Crystal	Symmetry	System	Theory	Remark	Result	experimental value
trigonal Ge2Sb2Te5	-	start: r²SCAN	derived from G0W0 from r2SCAN	-	computed abs(Eg(G0W0) − 0.8 eV) 0.19 eV	-
HfMoP	No. 189	-	DFT (r2SCAN)	-	theoretical density 10.83 g cm⁻³; energy above the convex hull of competing phases -76 meV atom⁻¹; cohesive energy (E_coh) 6.16 eV/atom; density of states at the Fermi level 0.33 per eV per atom	-
SmCo2Ge2	No. 139	-	DFT (r2SCAN)	4f moments left out	net spin moment 0.00 μB per atom	-
PtInAl	P4/nmm	-	DFT (r2SCAN)	-	theoretical density 9.59 g cm⁻³; energy above the convex hull of competing phases 29 meV atom⁻¹; cohesive energy (E_coh) 4.67 eV/atom; density of states at the Fermi level 0.35 per eV per atom	-
LiOH	No. 129	-	rev-vdW-DF2	-	theoretical density 1.47 g cm⁻³; energy above the convex hull of competing phases -64 meV atom⁻¹	density 1.46 g/cm³
HgIn3	No. 221	-	DFT-PBEsol	-	net spin moment 0.00 μB per atom	-
AlOCl	No. 29	-	r2SCAN, of the electrons alone, at long wavelengths	-	birefringence Δn 0.037; RI 1.593	-
BaAl2	P6/mmm	-	DFT (r2SCAN)	-	theoretical density 3.34 g cm⁻³; energy above the convex hull of competing phases 33 meV atom⁻¹; cohesive energy (E_coh) 3.34 eV/atom; density of states at the Fermi level 0.60 per eV per atom	-
Cs2S3	No. 36	-	DFT (r2SCAN)	-	high-frequency relative permittivity 3.70	-
NiCr2S4	No. 12	-	r2SCAN+rVV10	-	theoretical density 4.30 g cm⁻³	-
BaThS3	Cmcm	-	a calculation of effective masses (r2SCAN on HSE06's structure, without spin-orbit coupling)	-	mean hole effective mass mh* 1.95 m_e; electron effective mass for density of states calculations 0.69 m_e; electron effective mass in the lightest direction 0.47 m_e; largest principal value of the conduction-band effective mass tensor 1.01 m_e; CB to CB+1 separation ΔE at the CBM k-point 0.72 eV; hole density-of-states effective mass (r2SCAN) 7.08 m_e	-
PtCuBe2	I4/mmm	-	anisotropic Eliashberg theory in r2SCAN	-	anisotropic Eliashberg Tc (r2SCAN) 1.8 K	-